When TlGeGaF6 (space group P3) is calculated with DFT-PBEsol, the energy of formation is -2.2 eV/atom.

When Pb3S2Se (space group I4/mmm) is calculated with MACE-MPA-0 (machine-learned potential), the energy of formation is -0.6 eV/atom.

When beta-Pt₂Si is calculated with r²SCAN+rVV10, the energy of formation is -0.6 eV/atom. In the lab, Pt2Si (I4/mmm) shows a formation enthalpy of -213.4 kJ/mol.

When BaZnAgSnGe (space group No. 44) is calculated with DFT (r2SCAN), the energy of formation is -0.4 eV/atom.

When Ba₂Ag₃Ga (space group No. 25) is calculated with BEEF-vdW, the energy of formation is -0.4 eV/atom.

When Ca₄Ga₂Al (space group No. 166) is calculated with r²SCAN+SOC, the energy of formation is -0.3 eV/atom.

When Y₂Ni₂Te (space group No. 187) is calculated with DFT (r2SCAN), the energy of formation is -0.9 eV/atom.

We ran DFT (r2SCAN) on ZnAlBO₄ (space group No. 82) and found that its energy of formation is -2.6 eV/atom.

When PbMgSe2 (space group R3m) is calculated with rVV10, the energy of formation is -0.8 eV/atom.

When GaSiCN (space group P3m1) is calculated with PBEsol+D3(BJ) (remark: doubtful: it includes the strain energy of another functional's geometry), the energy of formation is -0.5 eV/atom.

We ran DFT (r2SCAN) on HgSnS (space group No. 31) and found that its energy of formation is -0.3 eV/atom.

When Sr2Ag (space group I4/mmm) is calculated with BLYP, the energy of formation is -0.3 eV/atom.

We ran DFT (LDA) on PdZn5 (space group P-62m) and found that its energy of formation is -0.2 eV/atom.

We ran DFT (LDA) on InAl₃Te₄ (space group No. 186) (remark: doubtful: it includes the strain energy of another functional's geometry) and found that its energy of formation is -0.3 eV/atom.

When SnSi₅ (space group No. 12) is calculated with optB88-vdW, the energy of formation is 0.1 eV/atom.

When RbKS (space group No. 216) is calculated with DFT (LDA), the energy of formation is -1.3 eV/atom.